Q: What does r2SCAN ΔSCF on r2SCAN+rVV10 geometries give for a surface F atom (bonded to 2 Zn, and to Mo of the adsorbate; 0.1 Å below the adsorbate-free surface's top heavy atom) beside reacted MoO2Cl2 (split into ClMoO2 (on F, O and Zn) and Cl (on Zn)) on fluorinated wurtzite ZnO(10-10), with 11.9 F per nm² (coverage 0.75 per nm²) (remark: its lab check passed, but had no case like this; the surface is metastable, as it has a lower form; other products may be lower)?
A: The core-level F 1s binding energy (from the vacuum level of the adsorbate-free surface, calibrated to one measured line) is 691.54 eV.

Task: estimate the HSE06 ΔSCF on r2SCAN+rVV10 geometries result for an F atom (bonded to W; accepting an H bond from O; one of 4 alike) of intact adsorbed WOF4 on α-cristobalite SiO2(101) surface with 4.9 single silanol groups per nm² (at a coverage of 0.61/nm²) (remark: its lab check passed, but had no case like this).
Answer: core-level F 1s binding energy (from the vacuum level of the adsorbate-free surface, calibrated to one measured line) 691.93 eV

Task: estimate the RPBE ΔSCF on r2SCAN+rVV10 geometries result for an F atom (bonded to C; F-C 1.34 Å; one of 3 alike) of intact adsorbed hexafluoroacetylacetone (enol) on clean (0001) surface of ruthenium (at a coverage of 0.99/nm²) (remark: its lab check passed, but had no case like this).
Answer: core-level F 1s binding energy (from the Fermi level, calibrated to one measured line) 687.52 eV

Q: What does PBEsol ΔSCF on r2SCAN+rVV10 geometries give for an F atom (in a molecule with no bond to the surface; bonded to C; one of 3 alike) of intact adsorbed CF3COOH on OH-terminated amorphous Al2O3 (7.2 OH nm⁻²) (at a coverage of 0.90/nm²) (remark: its lab check passed, but had no case like this; one small patch, and a learned potential made the glass; the surface is metastable, as it has a lower form; at best metastable, as a reacted form is lower)?
A: The core-level F 1s binding energy (from the vacuum level of the adsorbate-free surface, calibrated to one measured line) is 693.47 eV.

Q: What does r2SCAN ΔSCF on r2SCAN+rVV10 geometries give for an F atom (bonded to 2 Al of the surface) of reacted SF6 (split into F3S (on Ni) and 3 × F (on Al)) on pristine NiAl(110) (at a coverage of 1.08/nm²) (remark: its lab check passed, but had no case like this; other products may be lower)?
A: The core-level F 1s binding energy (from the Fermi level, calibrated to one measured line) is 684.83 eV.

Task: estimate the PBEsol ΔSCF on r2SCAN+rVV10 geometries result for a surface F atom (bonded to Si; level with the adsorbate-free surface's top heavy atom) beside reacted GaMe3 (split into C2H6Ga (on Si) and CH3 (on Si)) on F/Si(100)-(2×1) (1 ML, one F per dimer atom) (at a coverage of 0.85/nm²) (remark: its lab check passed, but had no case like this; other products may be lower).
Answer: core-level F 1s binding energy (from the vacuum level of the adsorbate-free surface, calibrated to one measured line) 692.74 eV

Q: What does r2SCAN ΔSCF on r2SCAN+rVV10 geometries give for an F atom (in F4Mo; bonded to Mo, and to W of the surface; one of 3 alike) of reacted MoF6 (split into F4Mo (on W) and 2 × F (on W)) on clean (110) surface of tungsten (at a coverage of 0.88/nm²) (remark: its lab check passed, but had no case like this; other products may be lower)?
A: The core-level F 1s binding energy (from the Fermi level, calibrated to one measured line) is 684.43 eV.

Q: What does PBEsol ΔSCF on r2SCAN+rVV10 geometries give for an F atom (bonded to C; F-C 1.35 Å; one of 4 alike) of intact adsorbed hexafluorobutadiene on clean (111) surface of rhodium (at a coverage of 1.01/nm²) (remark: its lab check passed, but had no case like this)?
A: The core-level F 1s binding energy (from the Fermi level, calibrated to one measured line) is 685.44 eV.

Q: What does RPBE ΔSCF on r2SCAN+rVV10 geometries give for an F atom (bonded to 3 Mo of the surface) of adsorbed atomic F on clean (110) surface of molybdenum (at a coverage of 0.89/nm²) (remark: its lab check passed, but had no case like this)?
A: The core-level F 1s binding energy (from the Fermi level, calibrated to one measured line) is 684.59 eV.

Q: What does HSE06 ΔSCF on r2SCAN+rVV10 geometries give for an F atom (in F3Si; bonded to Si; one of 3 alike) of reacted SiF4 (split into F3Si (on N) and F (on Si)) on amorphous Si3N4 with NH2 and NH surface densities of 4.3 and 4.3 nm⁻², respectively (at a coverage of 0.86/nm²) (remark: its lab check passed, but had no case like this; one small patch, and a learned potential made the glass; the surface is metastable, as it has a lower form; other products may be lower)?
A: The core-level F 1s binding energy (from the vacuum level of the adsorbate-free surface, calibrated to one measured line) is 691.16 eV.

Q: What does r2SCAN ΔSCF on r2SCAN+rVV10 geometries give for an F atom (bonded to Al and Ru of the surface) of reacted XeF2 (split into Xe (on Ru), F (on Al) and F (on Al and Ru)) on bare RuAl(110) (coverage 1.00 per nm²) (remark: its lab check passed, but had no case like this; other products may be lower)?
A: The core-level F 1s binding energy (from the Fermi level, calibrated to one measured line) is 684.09 eV.

Task: estimate the HSE06 ΔSCF on r2SCAN+rVV10 geometries result for an F atom (bonded to Zn and In of the surface) of reacted NF3 (split into NO (with O from the slab, on O), F (on In and Zn) and 2 × F (on Ga)) on bare non-crystalline InGaZnO4 (at a coverage of 0.86/nm²) (remark: its lab check passed, but had no case like this; one small patch, and a learned potential made the glass; other products may be lower).
Answer: core-level F 1s binding energy (from the vacuum level of the adsorbate-free surface, calibrated to one measured line) 690.88 eV